First-principles data

SrGaTeO5 in C2/c, #15 by r2SCAN meta-GGA => mean Bader charge on strontium atoms 1.67 e, mean Bader charge on gallium atoms 1.91 e, mean Bader charge on tellurium atoms 2.90 e, mean Bader charge on oxygen atoms -1.30 e
Li2SnP2O7 in P-1, #2 by r2SCAN + spin-orbit coupling => spin splitting of the valence band 0.00 meV, valence-band spin-splitting constant 0.00 eV Å, energy separation of the spin-split conduction bands 0.00 meV, CB spin-splitting coefficient α 0.00 eV Å
Y3Mg3CuGa2 in P-62m by r2SCAN meta-GGA => mean Bader charge on yttrium atoms 1.51 e, mean Bader charge on magnesium atoms 1.31 e, mean Bader charge on copper atoms -3.16 e, mean Bader charge on gallium atoms -2.65 e
CaMgAg in P-62m by r2SCAN meta-GGA => reflectance at a wavelength of 450 nm 70 %, reflectance at a wavelength of 550 nm 74 %, reflectance at a wavelength of 633 nm 82 %, reflectance at a wavelength of 650 nm 83 %
BaSrPd2Ga2 in P-3m1, #164 by r2SCAN meta-GGA => reflectance at a wavelength of 450 nm 52 %, reflectance at a wavelength of 550 nm 63 %, reflectance at a wavelength of 633 nm 63 %, reflectance at a wavelength of 650 nm 63 %
W3Al4Ge2 in C2 by r2SCAN meta-GGA => mean Bader charge on tungsten atoms -1.54 e, mean Bader charge on aluminum atoms 1.59 e, mean Bader charge on germanium atoms -0.86 e
Sr10Mg2Fe3Mo5O30 in P-1, #2 by r2SCAN+U => mh* at 2° from [1−10] 13 m0
Ba3YAl8 in R3m, #160 by r2SCAN meta-GGA => ⟨V_Bader⟩(Ba) 25.7 Å³, ⟨V_Bader⟩(Y) 19.0 Å³, ⟨V_Bader⟩(Al) 24.1 Å³
SrIrGe3 in I4mm, #107 by r2SCAN meta-GGA => distance between the nearest iridium and germanium atoms 2.40 angstrom, distance between the nearest strontium and germanium atoms 3.29 angstrom
RbCeCuSe3 in Cmcm, #63 by r2SCAN+rVV10 => electron effective mass mn* (density of states) 22 m0, effective density of states in the conduction band at 300 K 2.5e+21 per cm³, CB1–CB2 separation 0.00 eV, mh 1.8 m0, m*_DOS,h 4.2 m0, hole effective density of states (Nv) at 300 K 2.2e+20 per cm³
Ti8Bi2Te in C2/m, #12 by r2SCAN meta-GGA => cell volume per atom 19 Å3/atom
Y3MgPd2 in P4/mmm, #123 by r2SCAN meta-GGA => ε″ (interband, 3 eV) 5.2, ε″ (interband, 5 eV) 9.4
CsAsS in C2/m by r2SCAN+rVV10 => electron band mass 0.36 m0
NiV2F12 in P-1, #2 by HSE06 hybrid DFT => theoretical minimum direct band gap 3.36 eV
C8H7N3O4 in P-1, #2 by r2SCAN+rVV10 => mh* at 23° from [10−1] 4.0 m0, mh* at 17° from [1−11] 24 m0
Sr2LaAgSe4 in P2/m, #10 by r2SCAN + spin-orbit coupling => spin splitting of the valence band 0.00 meV, valence-band spin-splitting constant 0.00 eV Å, energy separation of the spin-split conduction bands 0.00 meV, CB spin-splitting coefficient α 0.00 eV Å